Calculated properties

HfZrO4 (space group Pc), N on O's site next to Ti on Hf's site, polar orthorhombic phase, Hf and Zr in alternate (001) planes, charge +3, on the O site with 2 Hf at 2.04 to 2.13 Å and 1 Zr at 2.17 Å / r2SCAN (remark: such values missed their lab check) / O 1s binding energy shift relative to defect-free bulk in the initial-state approximation (single atom 1.5 Å from the defect centre): 2.96 eV / O 1s binding energy shift relative to defect-free bulk in the initial-state approximation (single atom 1.8 Å from the defect centre): 2.60 eV / O 1s binding energy shift relative to defect-free bulk in the initial-state approximation (single atom 2.2 Å from the defect centre): 0.89 eV / O 1s binding energy shift relative to defect-free bulk in the initial-state approximation (single atom 2.5 Å from the defect centre): 0.70 eV / O 1s BE shift vs. the defect-free crystal in the initial-state approximation (single atom 3.1 Å from the defect centre, 3rd highest in value of 3 environments at this distance): 0.43 eV / O 1s BE shift vs. defect-free bulk in the initial-state approximation (single atom 3.1 Å from the defect centre, 2nd highest in value of 3 environments at this distance): 0.63 eV
cubic TiN (titanium nitride) (space group Fm-3m), vacancy-assisted bismuth migration, Ti-site substitutional–vacancy pair, vacancy also on the Ti site / RPBE on r²SCAN geometries (remark: the same calculation in r2SCAN missed its lab check) / diffusion activation energy at constant vacancy concentration: 2.81 eV
clean alpha-Al2O3 (1-102), ordered monolayer of the phosphonic acid C6H7O3P (R-PO(OH)2 → RPO3H* + H*, R = phenyl, H* on a surface anion), Γ = 2.74 molecules nm⁻², 2/cell / optB88-vdW on rev-vdW-DF2 geometries (remark: this kind of calculation missed its lab check; such changes were mostly too negative; protons moved, so the layer isn't quite the equation's product) / surface-dipole contribution to the work function change on coating (vacuum-level step, no band bending): -0.16 eV
amorphous As2Se3, one triplet O2 molecule, at one cell's lowest site, centred 2.79 Å from the nearest atom of the undisturbed glass, closest contact O to As 2.81 Å / rev-vdW-DF2 on r²SCAN+rVV10 geometries (remark: not checked against measurements; a learned potential made the glass; the search can miss sites where the gas takes an electron or reacts) / insertion energy (from the gas phase, negative when bound): -0.17 eV
SiH3 adsorbed on Ru/Si-terminated CsCl-type RuSi(110) precovered with 16.5 Ru per nm², surface cell area 0.97 nm² / rev-vdW-DF2 (remark: the program warned about an electronic state) / net atoms-in-molecules (AIM) charge of the adsorbate: 0.28 e / change in work function due to adsorption: -0.11 eV / harmonic ν_max of the adsorbate: 2095 cm-1
GaN:Be,Zr (16.7 and 16.7 cat%, respectively), layered hexagonal structure with the layers fixed flat, zero stress, one Ga32Be8Zr8N48 special quasirandom structure (SQS) / PBEsol (remark: not checked against measurements) / total energy relative to the wurtzite structure: 272.8 meV per formula unit
Si4O5N2 on Si(001), added O atom (bonded to 2 Si at 1.59 to 1.65 Å with an angle of 120°; 0.5 Å into the Si from the interface) at interstitial O (charge 0; 0.5 Å into the Si from the interface) in a stack / r²SCAN ΔSCF on HSE06 geometries (remark: atoms' shifts narrowly missed their lab check; one small model of the interface; includes this model's interface dipole) / O 1s core-level shift with respect to the mean binding energy in the interior of a-Si4O5N2 without the defect: -0.85 eV
InAs (F-43m) with Ca on 3.12% of the In sites (5.6×10²⁰ cm⁻³), periodic array of neutral dopants, at the undoped r2SCAN+rVV10 lattice, no spin-orbit coupling / LAK on r²SCAN geometries (remark: not checked against measurements) / Fermi level position below the valence band maximum: 0.151 eV / depth of the Fermi level below the CBM: 0.825 eV
hexagonal WC (tungsten carbide) (space group P-6m2), lanthanum dopant on a tungsten site (La_W) / r2SCAN / La Bader charge: 1.19 e / atomic magnetic moment of lanthanum: 0 μB / Ω_rel: 10.9 Å³ / d_min(La-C): 2.38 angstrom / d_min(La-W): 2.88 angstrom
one-monolayer-thick NbOI2 nanosheet adopting the NbOI2 structure type, at +1% biaxial strain, uniform polarization reversal at fixed lattice, s is the path length over all atoms / r²SCAN+rVV10 (remark: not checked against measurements) / δ_M along the M–O chain axis at s = 0.05 Å: 0.13 angstrom / δ_M along the M–O chain axis at s = 0.1 Å: 0.11 angstrom / δ_M along the M–O chain axis at s = 0.16 Å: 0.07 angstrom / δ_M along the M–O chain axis at s = 0.25 Å: 0.01 angstrom / δ_M along the M–O chain axis at s = 0.31 Å: 0.00 angstrom
clean InAs(110), reaction H2S → SH* + H* (dissociative adsorption), 1.57 nm² surface cell / HSE06-D3(BJ)//r²SCAN+rVV10 (remark: r2SCAN+rVV10 missed its lab check on barriers) / E_a (relative to the adsorbed state): 0.99 eV / ΔE‡ measured from the infinitely separated reactants: 0.11 eV / reverse barrier height with respect to an intermediate: 0.23 eV
monoclinic ZrO2 (space group P21/c), pair made of a germanium dopant on a zirconium site and a silicon dopant on a zirconium site (Ge_Zr–Si_Zr), charge -1, spin 1/2, about C1 symmetry, nucleus: O with 1 Ge at 1.85 Å and 2 Zr at 2.07 to 2.17 Å, 1.85 Å from the atom with the most spin / DD-PBE0 on HSE06 geometries (remark: this charge is never the stable one) / isotropic ¹⁷O HFCC: -51.7 MHz / axial component of the ¹⁷O hyperfine tensor, (A∥ − A_iso)/2: -14.6 MHz / ¹⁷O quadrupole coupling constant: -3.75 MHz / net spin within the atom's Voronoi cell: 0.086 electrons